{"formula": "Y2InN3", "sg": "Pmmm", "xc": "GGA-PBEsol", "energy of formation [eV/atom]": -1.2}
{"formula": "HfAl (11-20) surface", "sg": "P-6m2", "case": "film thickness 10.7 Å", "xc": "GGA-PBE", "density of states within about 0.2 eV of the Fermi level [states/eV per atom]": 0.638}
{"formula": "InGaAlP3 (010) surface", "sg": "Cm", "case": "film thickness 7.9 Å", "xc": "SevenNet-0+D3(BJ) (machine-learned potential)", "surface energy [J/m2]": 0.9}
{"formula": "Pb2Si4C5Ge", "sg": "Cm", "xc": "r²SCAN", "volume [Å³/atom]": 14}
{"formula": "Ga3Al3P5As", "sg": "P1", "case": "Zn_Al (next to 2 As and 2 P), 1 out of 6", "xc": "MACE-MPA-0 (machine-learned potential)", "substitution energy [eV]": 0.8}
{"formula": "SrCaC2O6", "sg": "R-3", "xc": "GGA-PBEsol", "hole mass (harmonic mean over directions) [m_e]": 2.511, "shear modulus (Hill average) [GPa]": 26.75, "Young's modulus (Hill average) [GPa]": 71.63, "highest zone-centre vibration of the computed cell [cm⁻¹]": 1431, "energy of mixing from CaCO3 and SrCO3 in the R-3c structure [meV/atom]": -3.245, "Poisson's ratio (Hill average)": 0.339}
{"formula": "ordered PbS0.5Se0.5 (11-20) surface", "sg": "R-3m", "case": "film thickness 8.6 Å", "xc": "HSE", "electron affinity [eV]": 3.2}
{"formula": "GeSi2C2Sn (11-20) surface", "sg": "P3m1", "case": "film thickness 7.0 Å", "xc": "r²SCAN", "work function [eV]": 4.9}
{"formula": "Ni3Sn-type LaAl3", "sg": "P63/mmc", "case": "(0001) surface, 9.2 Å film", "xc": "PET-MAD-S 1.6 (machine-learned potential)", "surface energy [J/m2]": 1.1}
{"formula": "Cu4OS", "sg": "P-43m", "xc": "GGA-PBEsol", "birefringence (extraordinary less ordinary index)": 0.000}
{"formula": "Fe3Co2Ni (010) surface", "sg": "Cmmm", "case": "film thickness 17.5 Å", "xc": "GGA-PBE", "work function [eV]": 4.7}
{"formula": "TiSn2Se6", "sg": "P-3m1", "case": "As_Se (site 3 of 3), 1 out of 24", "xc": "r2SCAN+D3(BJ)", "lattice constant a [Å]": 3.736, "lattice constant c [Å]": 18.59, "mean distance from the doped site to its 3 nearest neighbours [Å]": 2.706, "change in volume per atom [%]": -0.147}